Calculated properties

Formula; Symmetry; Case; Theory; Remark; Configurational energy relative to the ordered P3m1 structure containing 33% unlike pairs [meV atom⁻¹]
CdZn2Se3; P63mc; -; DFT (r2SCAN); -; 0.009
CoZnO2; P3m1, trigonal; P3m1 order with 17% unlike pairs; rigid-ion Morse (force field); -; 0.036
CuPt-ordered Ga2PAs; -; -; DFT (r2SCAN); -; 0.077
CdHgS2; P3m1, trigonal; P3m1 order with 17% unlike pairs; TPSS; doubtful: it includes the strain energy of another functional's geometry; -0.754
GaAlN2; P3m1, trigonal; P3m1 order with 17% unlike pairs; hybrid DFT (HSE06); doubtful: it includes the strain energy of another functional's geometry; -0.786
MgZnO2; P3m1, trigonal; P3m1 order with 50% unlike pairs; LAK; doubtful: it includes the strain energy of another functional's geometry; -1.688
HgZnTe2; P3m1, trigonal; P3m1 order with 17% unlike pairs; LAK; doubtful: it includes the strain energy of another functional's geometry; -0.220
InAlSb2; P3m1, trigonal; P3m1 order with 17% unlike pairs; PET-MAD-S 1.6 (machine-learned potential); -; -0.536